DFT results

Formula	System	Functional	Remark	Segregation energy ΔE_seg from a bulk Mo substitutional site (negative if bound) [eV]
Ca at the Σ3 (110) twist grain boundary in bcc Mo	substituting on the most compressed Mo site, one solute atom per 0.84 nm²	r²SCAN	this method missed its lab check	0.23